Computed values

ωB97M-V//ωB97X-D3(BJ) gives the gas-phase dissociation AlF2Br⁻ → AlF2⁻ + Br (remark: not checked against measurements) a D(0 K) of 3.26 eV.

HSE06-D3(BJ)//r2SCAN+rVV10 predicts that the etch step (*Si)SiCl3 + Cl(g) → *Si• + SiCl4(g) (Cl• breaking the last Si-Si back bond) on Si(111), with one H on each top Si atom (1.15 nm² cell) (remark: not checked against measurements; without the halogen atom's spin-orbit coupling) has an E<sub>rxn</sub>, isolated reactants to isolated products of -1.31 eV and a reaction energy from the separated reactants to the adsorbed products, before desorption of -1.80 eV.

r2SCAN+rVV10 predicts that a free-standing (001) film of 3 cation layers cut from polar orthorhombic (Pca21) Hf0.5Zr0.5O2 (polar axis c, Hf and Zr in alternate planes, with 2 H2O taken up on each face and 1 × (H⁺ taken off on the positive face and H⁺ added on the negative face) per 26 Å² cell) (remark: not checked against measurements) has an average Bader charge per cation in cation layer 1 from the P+ surface of 2.68 e, an average Bader charge per cation in cation layer 2 from the P+ surface of 2.67 e and an average Bader charge per cation in cation layer 3 from the P+ surface of 2.68 e.

scalar-relativistic Hartree-Fock predicts that an isolated system of one neutral calcium atom and one neutral cobalt atom (collision: head-on, energy: CM frame, electronic state: lowest found) (remark: not checked against measurements) has a closest-approach distance at 10 eV of 1.569 Å, a closest-approach distance at 30 eV of 1.199 Å, a closest-approach distance at 100 eV of 0.908 Å, a closest-approach distance at 300 eV of 0.697 Å, a closest-approach distance at 1000 eV of 0.504 Å and a closest-approach distance at 3000 eV of 0.3363 Å.

ωB97X-D3(BJ) predicts that an intermediate of the gas-phase ligand exchange Cu(Me-amd) + Al(CH3)3 → Cu(CH3) + Al(Me-amd)(CH3)2 (singlet, with both the old and the new bonds; Me-amd: N,N'-dimethylacetamidinate) has a r_Al–N (bond formed during the reaction) of 1.96 Å and a MBO(Al–N) for the bond formed during the reaction of 0.63.

HSE06 on r2SCAN+rVV10 geometries gives Hf<sub>0.5</sub>Zr<sub>0.5</sub>O<sub>2</sub>:Mg (Pca2₁, 3.12% cation-site substitution, 1.56% of O sites vacant for charge balance) ((001)-oriented film at +2% epitaxial strain, biaxial, one Zr<sub>16</sub>Hf<sub>15</sub>MgO<sub>63</sub> special quasirandom structure, uniform switching through the Pbcm phase, oxygen ions passing through the cation planes) (remark: not checked against measurements) an energy barrier to polarisation reversal, ΔE<sub>b</sub> of 184.9 meV per formula unit.

DFT (r2SCAN) gives interstitial O at the coincidence interface of tetragonal WSi2(110) with N-terminated TiN(111) (one solute atom per 0.71 nm², matched at 4:9 surface cells, rotated by 0.2°, TiN strained by 1.2% and 0.4%) (remark: not checked against measurements; an idealized interface, with no sites tried inside the TiN) a minimum segregation energy over all sites, referenced to an interstitial site in bulk WSi<sub>2</sub> (negative = attractive) of -4.23 eV.

DD-PBE0 on HSE06 geometries predicts that a N dopant on an As site paired with a vacant Ga site in ZB GaAs (charge -1, spin 1, about Cs symmetry, nucleus: As with 3 Ga at 2.44 to 2.46 Å, with the most spin, mean of 2 alike) (remark: the isotropic part lacks core polarization) has a ⁷⁵As isotropic hyperfine coupling constant a<sub>iso</sub> of 156 MHz and a ⁷⁵As anisotropic hyperfine constant b (A∥ = a + 2b) of 60.8 MHz.